Computed values

Q: What does B3LYP-D4/C-PCM with 12 explicit outer waters give for the aqueous [Fe(C₃H₄N₂)₂(OH)(H₂O)₃]²⁺ ion (octahedral, sextet, ligand bound by 2 ring N, protonated at ring N ×2; ligand, in any protonation state: imidazole)?
A: The mean bond length from Fe to the ligand's ring N is 2.105 Å, the mean bond length from Fe to hydroxide is 1.883 Å, the mean bond length from Fe to water is 2.119 Å, the number of hydrogen bonds donated to the outer waters is 8 and the number of hydrogen bonds accepted from the outer waters is 2.